Calculated properties

O vacancy with 2 neighboring O replaced by 2 N, near the a-HfO$_{2}$/a-In$_{3}$GaZn$_{2}$O$_{8}$ interface, 0.5 Å into the a-In$_{3}$GaZn$_{2}$O$_{8}$ from interface 1
functional: TASK
remark: one site in one model; the defect moves or rebonds away from this site; includes a wider rearrangement of the stack; the same calculation in HSE06 missed its lab check
E$_{t}$ − E$_{v}$ (+3/0), a-In$_{3}$GaZn$_{2}$O$_{8}$: 1.04 eV

an O vacancy near the interface of amorphous Al2O3 on amorphous In3GaZn2O8, 0.6 Å into the amorphous In3GaZn2O8 from interface 2, at a site bonded to 1 Al + 1 Ga + 1 In
functional: HSE06
remark: one site in one model; one charge is only metastable; the glass itself may hold the carrier; this method missed its lab check
E$_{t}$ − E$_{v}$ (+1/0), a-In$_{3}$GaZn$_{2}$O$_{8}$: 2.29 eV
trap depth below the conduction band of amorphous In$_{3}$GaZn$_{2}$O$_{8}$, +1/0 transition: -0.02 eV
E$_{t}$ − E$_{v}$ (+1/0), a-Al$_{2}$O$_{3}$: 2.80 eV
trap depth below the conduction band of amorphous Al$_{2}$O$_{3}$, +1/0 transition: 2.64 eV